wurtzite CdS in P6<sub>3</sub>mc, (11-20) plane strained biaxially by +2.4%, remaining dimensions unchanged by HSE06@PBE -> theoretical electronic band gap 1.9 eV [expt.: unstrained CdS (hexagonal, P63mc): band gap = 2.42 eV]
monoclinic LiNbSe<sub>3</sub> in C2/c by MS2 -> density of states within about 0.4 eV of the Fermi energy 0.219 states/eV per atom
BiSbSeTe2, sheet by PBEsol -> EA 4.5 eV
tetragonal CoCuAl<sub>3</sub> in I4mm, (001) biaxial strain, ε = +2% by PBEsol -> cell volume per atom 13 Å3/atom